Computed values

Q: What does r²SCAN give for PdPtGe (P63mc) (-1.2% biaxial strain in the (0001) plane)?
A: The strain normal to the (0001) plane is 2.037 %.

Task: estimate the HSE06 result for Mn2Co3Fe3 (Fmmm).
Answer: net moment 2.69 μB per atom

Task: estimate the MGGAC result for Ba2In5Al3 (P-4m2) (remark: doubtful).
Answer: density of states within about 0.2 eV of the Fermi level 0.229 states/eV per atom

Q: What does r²SCAN give for GaHf4O8 (F-43m) (under biaxial strain of -1.5% in the (001) plane, other dimensions fixed)?
A: The mean distance to the nearest neighbour is 2.122 Å, the shortest distance from O to its first shell of neighbours is 2.100 Å and the longest distance from O to its first shell of neighbours is 2.302 Å.

Q: What does HSE06 give for Au4CoRu4 (I4/mmm)?
A: The calculated band gap is 0.00 eV.

Task: estimate the PET-OMat-S (machine-learned potential) result for Ga6InSb7 (R3m).
Answer: bulk modulus 42 GPa

Task: estimate the PBEsol result for TiNi (P31m) (under 2 GPa pressure).
Answer: lattice constant a 7.138 Å, lattice constant c 5.259 Å, density 6.863 g/cm³, mean distance to the nearest neighbour 2.451 Å, shortest distance from Ni to its first shell of neighbours 2.406 Å and longest distance from Ni to its first shell of neighbours 2.853 Å
Measurements on TiNi (phase not stated) at ambient pressure find a density of 6.4 g/cm³.

Task: estimate the HSE06+D3 result for C8H8N2S2 (C2/c) (under 3 GPa pressure).
Answer: density 1.748 g/cm³, mean distance to the nearest neighbour 1.165 Å and mean distance from the S site to its first shell of neighbours 1.683 Å